crystal; system; functional; remark; ΔE of reaction with adsorbates at infinite separation [eV]
cyclo[C(CH3)CH2CH2CHCH]* splitting into MeCpH* and H* on (100)-oriented Rh; MeCpH: 1-methylcyclopentadiene; r2SCAN+rVV10//rev-vdW-DF2; not checked against measurements; -0.56